Simulation summary

When Fe2O5Sr2 (Pnma) is measured, the ordered moment is 4.5 μB (for Fe, 77 K). r2SCAN predicts that Fe2O5Sr2 (space group Pbam, No. 55) has a maximum local moment m_max of 3.55 μ_B, a μ_0M_s of 0.00 T and an energy by which FM order is favored over the best competing order of -400 meV per magnetic atom.
r²SCAN+rVV10 gives BaAgP (space group P63/mmc) a magnetic moment per atom of 0.00 μ_B/atom.
Measurements on O2Si (amorphous) find an electronic permittivity of 2.25. r2SCAN predicts that O2Si (space group I-42d, No. 122) has an ε∞ of 2.15, a lowest zone-center optical phonon frequency of 142 1/cm, a max. Gamma-point phonon frequency (incl. LO/TO splitting) of 1236 1/cm and an average polar-mode frequency ⟨ω⟩ of 563 1/cm.
Experiment gives InS (Pnnm) a formation enthalpy of -133.9 kJ/mol, or -0.6939 eV/atom (298 K). HSE06+D3 gives InS (space group R3m, No. 160) a formation energy per atom of -0.63 eV atom⁻¹.
r2SCAN predicts that S2SiZn2 (space group Imm2, No. 44) has an incompressibility of 79 GPa.
the bands' velocities (r²SCAN, with PBEsol's spin-orbit correction) predicts that BaPt3Zn2 (space group Cmmm, No. 65) has an ωp (r2SCAN + SOC correction, if any) of 3.20 eV.
r²SCAN, at 300 K with vibrations gives Cl8MgNa6 Suzuki phase an equilibrium volume at 300 K (r2SCAN + phonons) of 23.93 Å³ per atom.
DD-r²SCANH predicts that F3OV (space group I4_1/a, No. 88) has an Eg^dir − Eg (DD-r2SCANH) of 0.00 eV.
r²SCAN with the coupling to phonons gives Pd3B2 (space group R-3c) (spin-orbit: if heavy) a Sommerfeld constant from r2SCAN with any spin-orbit coupling correction included of 2.52 mJ/(mol K²).
r²SCAN+rVV10 predicts that MgOSr3 (space group Pm-3m, No. 221) has a 633 nm reflectivity contrast between light polarizations of 0 points, a mean interband contribution to Im ε between 800 and 2500 nm of 12.4, a volume-normalized absorption cross-section of a small spherical particle in water, averaged over λ = 700–1350 nm of 16.2 μm² per μm³ and a volume-normalized absorption cross-section of a small spherical particle in water, averaged over λ = 400–700 nm of 29.6 μm² per μm³.
r²SCAN+rVV10 predicts that NaSbSe2 (space group R-3m, No. 166) has a formation energy per atom of -0.73 eV atom⁻¹.
HSEsol predicts that AlBr3Cl6Hg4Tl2 (space group P-1, No. 2) has an average volume per atom of 33.6 Å³ per atom.
phonons alone in r²SCAN, at 300 K predicts that KNaTaWO6 (space group R-3m) has an electronic mean free path ℓ at T = 300 K calculated with r²SCAN of 11.8 nm.
isotropic Eliashberg theory in r²SCAN gives ThB12 (space group Fm-3m) a superconducting Tc within the isotropic approximation to Eliashberg theory of 0.0 K.
an optimally tuned hybrid (PBE-based, with a spin-orbit correction) predicts that O6Sr3W (space group P2_1/c, No. 14) has an offset of the lowest direct gap above the band gap, calculated with the optimally tuned hybrid of 0.20 eV.
r²SCAN, from the optical spectrum gives gamma-CMo (space group P-6m2, No. 187) (wavelength: 1240, thickness: 10) a free-carrier plasma energy of 4.17 eV.
a device simulation on DFT inputs predicts that Ge31Si (space group I-43m, No. 217) (wavelength: 940, thickness: 600, diameter: 5, bias: 1.2, gap: HSE06, bands: hse06, electron mobility: 3900, hole mobility: 1900) (remark: with an input set by hand) has an electron drift mobility in the photodiode of 3900.0 cm² V⁻¹ s⁻¹ and a μp in the photodiode of 1900.0 cm² V⁻¹ s⁻¹.
r²SCAN+D4 gives ScHf2C2 (space group P-3m1) a formation energy per atom of -0.77 eV atom⁻¹.
r2SCAN gives the Ca2CrO12Re2(110) surface (space group C2/c, No. 15) (spin polarization neglected) a surface energy per unit area of 0.27 J m-2.
r2SCAN gives Hf4Ni4GaGe2Sb (space group I-42m) a computed direct band gap of 0.63 eV.
PBEsol predicts that HfHg4TiZr2 (space group P4/mmm, No. 123) has an incompressibility of 120 GPa.
r2SCAN gives InP3RaTh (space group Cmcm, No. 63) a computed Eg of 1.08 eV.
isotropic Eliashberg theory in r²SCAN predicts that Mg2AlN2 (space group P-3m1) (spin-orbit: if heavy) has a Tc from the isotropic Eliashberg equations using r2SCAN with any SOC correction applied of 0.0 K.
r²SCAN+rVV10 predicts that SSe3Y4 (space group Pm-3m, No. 221) (spin polarization neglected) has a calculated density of 5.64 g/cc, a cohesive energy (E_coh) of 5.65 eV atom⁻¹ and a D(EF) of 0.482 per eV per atom.
r²SCAN+rVV10 predicts that GeIn2Te (space group I-42d, No. 122) has an incompressibility of 45 GPa.
r²SCAN+rVV10 predicts that the Br5Sn2Tl(010) surface (space group P2_1/c, No. 14) has an ionisation energy of 6.43 eV.
r2SCAN gives brannerite-type MgO6V2 a calculated density of 3.65 g/cc, an energy relative to the most stable decomposition products of 13 meV atom⁻¹ and a cohesive energy (E_coh) of 5.78 eV atom⁻¹.
r2SCAN gives RbBaTiTaO6 (space group R3m) a modulus of rigidity (G) of 38 GPa and a Young's modulus E of 103 GPa.
HSE06 gives BaBiTl (space group F-43m, No. 216) a computed Eg of 0.78 eV.
r²SCANh gives Mg3N4SiSr (space group P4_2/m, No. 84) a magnetic moment per atom of 0.00 μ_B/atom.
r2SCAN predicts that CdIrO6Sn (space group P312, No. 149) has a modulus of rigidity (G) of 48 GPa and a Young's modulus E of 127 GPa.
r²SCAN+rVV10 gives AlSeBr (space group P63mc) an incompressibility of 26 GPa.